As measured, unstrained BaTiO3 (tetragonal perovskite) has a band gap of 3.2 eV (approximate value). GW (G0W0@LDA) gives rhombohedral BaTiO₃ (R3m) (+2% biaxial strain in the (0001) plane, other dimensions held) a theoretical E_gap of 4.26 eV.
PBE+D3(BJ) predicts that AlBNP (P6̄m2) (-3% uniaxial strain along [11-20]) has an average volume per atom of 13.7 Å³ per atom.
EAM (force field) gives CoCu (P63/mmc) an average volume per atom of 11.4 Å³ per atom.
GGA-PBEsol gives ordered TlCl₀.₅I₀.₅ (Amm2) (-4.5% uniaxial strain along [100], other dimensions held) a nearest-neighbor distance averaged over all atoms of 3.077 Å, a d_min(Cl–first shell) of 2.963 Å and a distance from Cl to its farthest first-shell neighbor of 2.963 Å.